Simulation summary

r2SCAN (CP2K, on a learned potential's structure, mesh ang: 28, transmission mesh ang: 130) run on B-decorated Σ11(113) boundary in Rh (interstitial position 1) finished: specific resistance = 0.348 fΩ m²
r²SCAN run on P for Ge in plane 4 (site 3, with 1 Ge and 3 Si as neighbours) at a contact of amorphous Ti0.50(Si,Ge)0.50 on Si0.5Ge0.5, sample 2 finished: V_doped − V_undoped = 0.194 Å³, remaining energy difference once the dopant is removed = 0.0044 eV, magnitude of the volume change remaining once the dopant is removed = 1.3 Å³
r²SCAN run on substitutional P on Si site 1 (4 Si neighbors) in layer 4 of the a-Ni₀.₅₀(Si,Ge)0.50/Si₀.₅Ge₀.₅ contact (sample 3) finished: V_doped − V_undoped = -1.53 Å³, remaining energy difference once the dopant is removed = 0.0014 eV, magnitude of the volume change remaining once the dopant is removed = 0.21 Å³
r2SCAN (VASP, relaxed) run on In_Ge at the a-Ti₀.₅₀(Si,Ge)0.50/Si₀.₅Ge₀.₅ contact (plane 3, site 3, 2 Ge + 2 Si neighbours, sample 10) finished: impurity segregation energy from the bulk = -0.52 eV, electron SBH shift = 0.319 eV, V_doped − V_undoped = 0.401 Å³
LDA (CP2K, on a learned potential's structure, grid ry: 600, mesh ang: 28, transmission mesh ang: 130) run on Σ17(410) boundary in Mo with O inserted in cavity 1 and S substituted for the small-volume Mo atom finished: specific resistance = 0.994 fΩ m²
r2SCAN (VASP, relaxed) run on P_Si at the a-Hf₀.₅₀Si₀.₅₀/Si contact (plane 5, site 1, 4 Si neighbours, sample 2) finished: impurity segregation energy from the bulk = -0.28 eV, electron SBH shift = -0.492 eV, V_doped − V_undoped = 2.00 Å³
a tunnelling model on HSE06+SOC run on Ge-site Ga impurity in the a-Ti₀.₅₀(Si,Ge)0.50 contact layer on Si₀.₅Ge₀.₅ (sample 3, site 13, coordination shell: 8 Ti, 1 Si) finished: log₁₀ of the contact resistance-area product in Ω·cm² = -8.79
LDA (SIESTA, unrelaxed, basis: double-ζ polarised, mesh ang: 28, transmission mesh ang: 130) run on clean Mo Σ3(111) GB finished: specific resistance = 0.758 fΩ m²
r2SCAN (VASP, unrelaxed) run on substitutional Se on the Si site (site 1, 3 Ge and 1 Si neighbors) in the film of an amorphous Ti₀.₅₀(Si,Ge)0.50 contact on Si₀.₅Ge₀.₅ (wide sample 6) finished: impurity segregation energy from the bulk = -1.76 eV, electron SBH shift = -0.292 eV
r2SCAN (VASP, free layers: 2, k points: 12, layers: 4) run on atomic oxygen on the Tc monolayer supported on Ir(111) finished: adsorption energy ΔE_O at θ = 1/4 ML = -3.90 eV, E_ads(O) from 1/4 to 1/2 ML = -3.58 eV, differential O adsorption energy from 1/2 to 1 ML = -3.18 eV
BEEF-vdW (VASP, hop ceiling: 3) run on O/Rh(111) at -2% strain after exposure to 4.7 L of O₂ at 450 K finished: incremental adsorption energy per atom for the last O atoms = -1.62 eV, mean adsorption energy of oxygen = -1.66 eV
r²SCAN run on Σ9(221) grain boundary in Ir with substitutional Cl at the tight site finished: ΔE_seg per defect = -2.00 eV, boundary energy γ = -0.18 J m-2, excess free volume = 1.15 Å
CCSD(T) at the basis limit run on oxidative addition of the H₃Si–NH₂ bond to SiClBr finished: activation barrier for insertion = 4.94 kJ mol⁻¹, ΔE_rxn = -163.02 kJ mol⁻¹
r2SCAN (VASP, relaxed) run on In_Si at the a-Ti₀.₅₀Si₀.₅₀/Si contact (plane 4, site 1, 4 Si neighbours, sample 11) finished: impurity segregation energy from the bulk = -0.77 eV, electron SBH shift = 0.400 eV, V_doped − V_undoped = 7.23 Å³
r²SCAN run on a Σ5(310) grain boundary in Mo with S in hole 1 finished: ΔE_seg per defect = -2.78 eV, boundary energy γ = -1.00 J m-2, excess free volume = 0.795 Å, specific resistance = 1.407 fΩ m²
r2SCAN (our DFT code, on a learned potential's structure, cutoff ev: 520, lead ang: 28, mesh ang: 30, transmission mesh ang: 130) run on Σ5 (310) boundary in copper finished: specific resistance = 0.153 fΩ m²